Calculated properties

Calculations on B_{Si}–Al_{Si} in zinc-blende carborundum (ground-state structure at each charge state q) with DD-r2SCAN (remark: not checked against measurements) yield a lowest principal value of the elastic dipole (positive if it expands the crystal) (charge -1, Fermi level at the valence band top) of -6.4 eV, a middle principal value of the elastic dipole (positive if it expands the crystal) (charge -1, Fermi level at the valence band top) of -2.6 eV and a highest principal value of the elastic dipole (positive if it expands the crystal) (charge -1, Fermi level at the valence band top) of -1.5 eV.
Calculations on Sc_{Hf}–Sc_{Hf} in o-hafnium(IV) oxide in Pca2_1, No. 29 (ground-state structure at each charge state q) with r2SCAN (remark: not checked against measurements) yield a lowest principal value of the elastic dipole (positive if it expands the crystal) (charge 0) of -1.8 eV, a middle principal value of the elastic dipole (positive if it expands the crystal) (charge 0) of 7.0 eV and a highest principal value of the elastic dipole (positive if it expands the crystal) (charge 0) of 10.9 eV.
With HSE06, we obtain for N on Se's site next to interstitial H in zinc-blende ZnSe in F-43m (in its lowest form at each charge) (remark: not checked against measurements) a lowest principal value of the elastic dipole (positive if it expands the crystal) (charge 0) of -6.3 eV, a middle principal value of the elastic dipole (positive if it expands the crystal) (charge 0) of -6.3 eV and a highest principal value of the elastic dipole (positive if it expands the crystal) (charge 0) of -0.3 eV.
Calculations on C_{i}–Te_{Si} in Si (elemental silicon) (ground-state structure at each charge state q) with DD-r2SCAN yield a lowest principal value of the elastic dipole (positive if it expands the crystal) (charge +2, Fermi level at the valence band top) of 3.8 eV, a middle principal value of the elastic dipole (positive if it expands the crystal) (charge +2, Fermi level at the valence band top) of 11.2 eV and a highest principal value of the elastic dipole (positive if it expands the crystal) (charge +2, Fermi level at the valence band top) of 21.0 eV.
Calculations on Be on Ga's site next to a vacancy of As in zinc-blende GaAs in F-43m (in its lowest form at each charge) with HSE06 yield a lowest principal value of the elastic dipole (positive if it expands the crystal) (charge +2, Fermi level at the valence band top) of 4.6 eV, a middle principal value of the elastic dipole (positive if it expands the crystal) (charge +2, Fermi level at the valence band top) of 4.6 eV and a highest principal value of the elastic dipole (positive if it expands the crystal) (charge +2, Fermi level at the valence band top) of 5.8 eV.
Calculations on Mg_{B}–C_{B} in c-boron nitride (ground-state structure at each charge state q) with DD-r2SCAN (remark: not checked against measurements) yield a lowest principal value of the elastic dipole (positive if it expands the crystal) (charge +1, Fermi level at the valence band top) of 18.3 eV, a middle principal value of the elastic dipole (positive if it expands the crystal) (charge +1, Fermi level at the valence band top) of 22.2 eV and a highest principal value of the elastic dipole (positive if it expands the crystal) (charge +1, Fermi level at the valence band top) of 24.1 eV.
With DD-r2SCAN, we obtain for a Co_{Al} center in rhombohedral lanthanum aluminium oxide in R-3c, No. 167 (ground-state structure at each charge state q) (remark: rough, as the host's stress is far from linear; the supercell may bias an open shell's anisotropy; a doubtful electronic state; not checked against measurements) a lowest principal value of the elastic dipole (positive if it expands the crystal) (charge +1, Fermi level at the valence band top) of -1.1 eV, a middle principal value of the elastic dipole (positive if it expands the crystal) (charge +1, Fermi level at the valence band top) of -0.7 eV and a highest principal value of the elastic dipole (positive if it expands the crystal) (charge +1, Fermi level at the valence band top) of -0.7 eV.
With r2SCAN, we obtain for Na_{Zn}–N_{O} in ZnO (zinc monoxide) (ground-state structure at each charge state q) (remark: not checked against measurements) a lowest principal value of the elastic dipole (positive if it expands the crystal) (charge -1, Fermi level at the valence band top) of 3.8 eV, a middle principal value of the elastic dipole (positive if it expands the crystal) (charge -1, Fermi level at the valence band top) of 6.1 eV and a highest principal value of the elastic dipole (positive if it expands the crystal) (charge -1, Fermi level at the valence band top) of 6.1 eV.
Calculations on Cd on In's site next to S on P's site in zinc-blende InP in F-43m (in its lowest form at each charge) with r2SCAN yield a lowest principal value of the elastic dipole (positive if it expands the crystal) (charge 0) of -0.1 eV, a middle principal value of the elastic dipole (positive if it expands the crystal) (charge 0) of 0.2 eV and a highest principal value of the elastic dipole (positive if it expands the crystal) (charge 0) of 0.2 eV.
Calculations on Sn_{C}–N_{C} in C (carbon) in Fd-3m, No. 227 (ground-state structure at each charge state q) with HSE06 yield a lowest principal value of the elastic dipole (positive if it expands the crystal) (charge +1, Fermi level at the valence band top) of 44.0 eV, a middle principal value of the elastic dipole (positive if it expands the crystal) (charge +1, Fermi level at the valence band top) of 48.2 eV and a highest principal value of the elastic dipole (positive if it expands the crystal) (charge +1, Fermi level at the valence band top) of 48.2 eV.
Calculations on Sb_{Ge}–S_{Ge} in Ge (germanium) (ground-state structure at each charge state q) with HSE06 yield a lowest principal value of the elastic dipole (positive if it expands the crystal) (charge +1, Fermi level at the valence band top) of 1.3 eV, a middle principal value of the elastic dipole (positive if it expands the crystal) (charge +1, Fermi level at the valence band top) of 1.3 eV and a highest principal value of the elastic dipole (positive if it expands the crystal) (charge +1, Fermi level at the valence band top) of 13.3 eV.
Calculations on interstitial B in zinc-blende ZnS in F-43m (in the lowest form on its migration path) with r2SCAN (remark: a rival form or path lies close; not checked against measurements) yield a lowest principal value of the elastic dipole (positive if it expands the crystal) (charge -1, Fermi level at the valence band top) of 7.2 eV, a middle principal value of the elastic dipole (positive if it expands the crystal) (charge -1, Fermi level at the valence band top) of 8.1 eV and a highest principal value of the elastic dipole (positive if it expands the crystal) (charge -1, Fermi level at the valence band top) of 11.1 eV.
With r2SCAN, we obtain for Mg_{Ga}–F_{N} in GaN (gallium mononitride) (ground-state structure at each charge state q) (remark: not checked against measurements) a lowest principal value of the elastic dipole (positive if it expands the crystal) (charge -1, Fermi level at the valence band top) of 0.7 eV, a middle principal value of the elastic dipole (positive if it expands the crystal) (charge -1, Fermi level at the valence band top) of 9.2 eV and a highest principal value of the elastic dipole (positive if it expands the crystal) (charge -1, Fermi level at the valence band top) of 16.1 eV.
With HSE06, we obtain for Ta_{Zr}–Al_{Zr} in monoclinic zirconium(IV) oxide in P2_1/c, No. 14 (ground-state structure at each charge state q) (remark: not checked against measurements) a lowest principal value of the elastic dipole (positive if it expands the crystal) (charge 0) of -19.7 eV, a middle principal value of the elastic dipole (positive if it expands the crystal) (charge 0) of -12.6 eV and a highest principal value of the elastic dipole (positive if it expands the crystal) (charge 0) of -7.0 eV.
Calculations on an Au_{Ge} center in argutite (germanium(IV) oxide) (ground-state structure at each charge state q) with r2SCAN (remark: the supercell may bias an open shell's anisotropy; not checked against measurements) yield a lowest principal value of the elastic dipole (positive if it expands the crystal) (charge 0) of 9.9 eV, a middle principal value of the elastic dipole (positive if it expands the crystal) (charge 0) of 16.1 eV and a highest principal value of the elastic dipole (positive if it expands the crystal) (charge 0) of 20.3 eV.
Calculations on Zn_{Ga}–S_{As} in CuAu-type In0.5Ga0.5As (atomically ordered alloy, global-minimum geometry for each charge state q) with DD-r2SCAN (remark: not checked against measurements) yield a lowest principal value of the elastic dipole (positive if it expands the crystal) (charge 0) of -2.4 eV, a middle principal value of the elastic dipole (positive if it expands the crystal) (charge 0) of -2.1 eV and a highest principal value of the elastic dipole (positive if it expands the crystal) (charge 0) of -1.2 eV.